DFT results

- Pb3SnTi2O9 in Cmmm, at 4.5 GPa: LAK (remark: doubtful) mh* (harmonic average over directions) 0.558 m₀
- BaSnZr2O6 in Pmm2: PBEsol (remark: doubtful) mh* (harmonic average over directions) 2.234 m₀
- Sr2AlTaO6 in P4/mmm, +0.75% biaxial strain in the (110) plane: r2SCAN (remark: doubtful) mh* (harmonic average over directions) 1.278 m₀
- Al8Te2Se3S3 in Cm, -2.25% biaxial strain in the (100) plane: rev-vdW-DF2 mh* (harmonic average over directions) 0.355 m₀, strain energy Es 9.040 meV per atom, mean in-plane stress (negative in compression) -2.595 GPa